First-principles data

Crystal & Space group & Case & Method & Remark & Result \\
\hline
Si-Ge bond breaking by F⁻(aq) in SiGe modeled as a Si(OH)$_2$F-GeH$_3$ cluster & - & 3 further explicit waters, etchant at 1 mol/L, associative path & ωB97M-V/SMD//B3LYP-D4 & this method missed its lab check; the change with temperature is unreliable; ωB97M-V's barriers for Ge and SiGe are far above those from measured etch rates & Gibbs energy barrier at 80 °C (largest rise from the reactants or any minimum reached first) 42.0 kJ/mol; log10 of the Eyring rate per bond in s⁻¹ (80 °C, 1 mol/L of etchant) 6.7 \\
corundum (Al$_2$O$_3$) & - & Ag at an interstitial site (Ag$_{i}$), net spin 1 μB at charge 0 and 0 μB at charge -1, in a metastable form at charge 0 & HSE06 & one charge is never the lowest (negative U); such values missed their lab check & relaxation energy (charge 0, from the geometry of charge -1) 1.87 eV; relaxation energy (charge -1, from the geometry of charge 0) 1.72 eV \\
cyclopentadienyl adsorbate on Rh(100) & - & - & rev-vdW-DF2 & - & net Bader charge on the adsorbate -0.16 e; work function change on adsorption (one adsorbate per 1.16 nm²) -0.71 eV; highest harmonic wavenumber of the adsorbate 3104 cm-1 \\
TiSi2 & Fddd & S trapped at a vacancy of Si & r²SCAN & not checked against measurements; the lowest interstitial has a host atom off its site, which may take a high barrier to reach & log10 of the vacancies per host atom needed to trap half of the S (800 °C) -22.9 \\
β-Si3N4(0001) with 6.0 OH and 6.0 NH per nm² & - & etch step (*N)2(*NH)Si(OH) + HF(g) + H2O(g) → (*N)(*NH)SiF(OH) + *NH + H2O(g) (HF breaking the Si-N back bond (to *N), with H2O as the proton's relay), 1.50 nm² cell & HSE06-D3(BJ)//r2SCAN+rVV10 & r2SCAN+rVV10 missed its lab check on barriers; a higher saddle may lie on the way; the saddle covers only a later part of the step; the saddle covers only part of the step; the surface is metastable, as it has a lower form & reverse barrier (from the adsorbed products) 0.69 eV \\
the aqueous cleavage of the Si-Sb bond of SiF3-SbH2 (a cluster model of antimony-doped silicon) by OH⁻ & - & 3 further explicit waters, etchant at 1 mol/L, associative path & r2SCAN-D4/SMD//B3LYP-D4 & this method missed its lab check; in ωB97M-V/SMD it lies below a neighboring minimum, so is no barrier from that side & Gibbs energy of the third transition state relative to the separated reactants (H transfer, 25 °C) -52.9 kJ/mol \\
the reaction CH3CH(CH3)OH* → CH3C(CH3)OH* + H* on Mo(110) precovered with 1.7 PhEt per nm² & - & 1.75 nm² cell, PhEt: ethylbenzene & harmonic transition-state theory on r2SCAN+rVV10//rev-vdW-DF2 & the same calculation in rev-vdW-DF2 missed its lab check on clean surfaces' barriers; the search may have missed a lower arrangement of the layer; any barrier to entering the layer is left out; may be too fast, as any rise to the separated fragments isn't counted & log10 of the reaction probability per collision from the gas (300 °C, if the layer doesn't block it) -4.0 \\
F-adsorbed W(100) (θ = 30.0 F/nm², initially adsorbate-free surface) & - & 0.80 nm² cell & r2SCAN+rVV10 & a rebuilt layer, which a real surface needn't reach; from a provisional projection; r2SCAN+rVV10's magnetism here may be an artefact & mean F-W ICOHP (added F bonded to 2 W) -3.00 eV; mean F-W bond order ICOBI (added F bonded to 2 W) 0.32 \\
one Sc atom on a free-standing h-BN sheet, one layer thick, with a 21.8° grain boundary built from 5-7 dislocation cores with N-N bonds & - & - & HSE06+rVV10 on r2SCAN+rVV10 geometries & not checked against measurements; the highest hop lies on one face, not in the crossing & barrier to pass through the sheet from its deepest site 3.25 eV \\
gaseous AlH2(NEt2) & - & name: (diethylamido)dihydridoaluminium & binary-encounter-Bethe (BEB) theory on G0W0 levels//ωB97X-D3(BJ) & not checked against measurements & electron energy at the peak of the ionization cross section 70 eV \\
MgO & Fm-3m & C migration by the vacancy mechanism, path: the lowest for long-range travel, on O's site, paired with a vacancy of O, charge -2 & HSE06 & a rival form or path lies close; not checked against measurements & lowest principal value of the saddle's elastic dipole less the ground state's orientation average (positive if it expands the crystal) -0.4 eV; middle principal value of the saddle's elastic dipole less the ground state's orientation average (positive if it expands the crystal) 3.5 eV; highest principal value of the saddle's elastic dipole less the ground state's orientation average (positive if it expands the crystal) 23.0 eV \\
bixbyite In2O3 & Ia-3 & Si on In's site next to Zn on In's site, charge +1, spin 1/2, on the In site with 6 O at a mean 2.19 Å and the In site with 6 O at a mean 2.19 Å, about C1 symmetry, nucleus: O with 3 In at 2.12 to 2.20 Å and 1 O at 2.23 Å, with the most spin & PBEsol on HSE06 geometries & a lower, rearranged state exists & isotropic ¹⁷O hyperfine coupling a -44.1 MHz; axial ¹⁷O hyperfine coupling b (A∥ = a + 2b) -74.9 MHz; quadrupole coupling eQVzz/h of ¹⁷O -5.52 MHz; net spin on the atom (in its Voronoi cell) 0.487 electrons \\
gallium and lutetium co-doped zinc blende AlN, 16.7 at.% Ga and 16.7 at.% Lu on the cation sublattice & - & stress-free, one quasi-random Al32Ga8Lu8N48 cell & HSE06 on r2SCAN+rVV10 geometries & not checked against measurements & highest filled level relative to the wurtzite phase's (aligned at the anions) -0.12 eV; lowest empty level relative to the wurtzite phase's (aligned at the anions) -0.32 eV \\
4H-SiC & - & substitutional Re impurity at the C site (ReC), 4H polytype, quasi-cubic (k) C site, charge +1, 2 unpaired electrons, Re relaxed off the site & PBEsol & from a small supercell, whose images affect the defect strongly & on-site force constant of Re (softest direction) 14.7 eV/Å²; on-site force constant of Re (intermediate direction) 34.2 eV/Å²; on-site force constant of Re (stiffest direction) 34.2 eV/Å² \\
NiSi & Pnma & interstitial O diffusion & r2SCAN+rVV10 on rescaled r2SCAN geometries & not checked against measurements & migration barrier for diffusion in three dimensions (without zero-point energy) 0.94 eV; migration barrier for diffusion in three dimensions (with zero-point energy from r2SCAN) 0.90 eV \\
Ru$_2$Al$_3$ & I4/mmm & ruthenium atoms randomly occupying aluminum lattice sites, 12.0 per 100 lattice sites, or 20% of the Al sites, begun with parallel moments & r2SCAN on PBEsol geometries & a cell changed shape, which a film might not allow; this functional tends to overestimate metals' moments & density of states at the Fermi level 0.43 states/(eV atom) \\
Si(001)-(2×1), otherwise clean, 1 subsurface Ge atom under the site & - & reaction SiH2Cl* → SiHCl* + H* (decomposition of an adsorbed fragment; the group's H moves to a surface Si atom that is three or more bonds from its site, and its Si atom bonds to a surface Si atom that is two bonds from its site) at the two atoms of one dimer (Si-SiH2Cl and Si-Cl), 2.36 nm² cell & transition-state theory on RPBE//r2SCAN+rVV10 & r2SCAN+rVV10 missed its lab check on barriers; a bare dimer is flat rather than buckled in some state; a spin crossing wasn't calculated; the reference surface relaxed to a lower form & log10 of the rate constant of crossing the barrier in s⁻¹ (400 °C) 5.4; log10 of the rate constant of crossing the barrier in s⁻¹ (600 °C) 7.1; log10 of the rate constant of crossing the barrier in s⁻¹ (800 °C) 8.2; log10 of the rate constant of crossing the barrier in s⁻¹ (1000 °C) 8.9 \\
bare Au(111) & - & ordered monolayer of the phosphonic acid C11H26NO3P (R-PO(OH)2 → RPO3H* + ½ H2, R = 11-aminoundecyl), 3.43 molecules per nm², 1 per cell & optB88-vdW on rev-vdW-DF2 geometries & this kind of calculation missed its lab check; such changes were mostly too negative; noisy by about 0.05 eV; without the herringbone reconstruction & change in work function on coating -1.15 eV \\
indium zinc oxide (amorphous, 5 In per 1 Zn) & - & Zn atom (neighbours O at 1.98, 1.98 and 2.05 Å; H at 1.63 Å; nearest metal In at 3.16 Å; 1.63 Å from the defect) at an O vacancy holding two H (charge +2; as one H on metal and a hydroxyl; the missing O was bonded to 2 In and 1 Zn; nearest metals Zn at 1.9 Å, In at 2.3 Å, In at 2.5 Å, Zn at 2.7 Å and In at 3.4 Å) & LAK on r2SCAN geometries & such values missed their lab check; a learned potential made the glass; the sign means little, as η is near 1 & quadrupole coupling C_Q of ⁶⁷Zn 11.3 MHz; field-gradient asymmetry η 0.99 \\
Al(N(CH3)2)3 adsorbed on Al-terminated RuAl(100) precovered with 1.9 Me-amd per nm² & - & 1.61 nm² cell, Me-amd: N,N'-dimethylacetamidinate & RPBE//rev-vdW-DF2 & the same calculation in rev-vdW-DF2 missed its lab check on clean surfaces & adsorption energy (negative if bound) 0.15 eV; change in adsorption energy from the clean surface (positive if weaker) 1.30 eV \\
gas-phase dissociation BMe2(NHtBu) → BMe(NHtBu) + CH3 & - & - & CCSD(T)//ωB97X-D3(BJ) & not checked against measurements & bond dissociation energy at 0 K 4.29 eV \\
bare Ni(111) & - & ordered monolayer of the sulfonic acid C4H10O3S (R-SO3H → RSO3* + ½ H2, R = butyl), 3.21 molecules per nm², 1 per cell & BEEF-vdW on rev-vdW-DF2 geometries & this kind of calculation missed its lab check; such changes were mostly too negative & change in work function on coating 0.09 eV \\
Zn2/Cu(100) & - & lowest heaped or upright form & r2SCAN+rVV10 & - & shortest Zn-Zn distance within the cluster 2.51 Å; shortest distance to a surface Cu atom 2.43 Å; net Bader charge on the cluster 0.23 e; net Hirshfeld spin moment on the cluster 0.0 μB; adhesion energy against the free cluster frozen in this shape (positive if bound) 2.31 eV \\
IrAl & Pm-3m & randomly placed F atoms on Ir sites, 6.1 per 100 lattice sites, or 12% of the Ir sites, atoms at rest, averaged over directions & r2SCAN + Kubo-Greenwood on PBEsol geometries & spin-orbit coupling, which is left out, would probably raise it; many defects may have changed form on relaxing; not fully relaxed & residual resistivity 141 μΩ cm; residual resistivity per defect concentration 23 μΩ cm per % of sites \\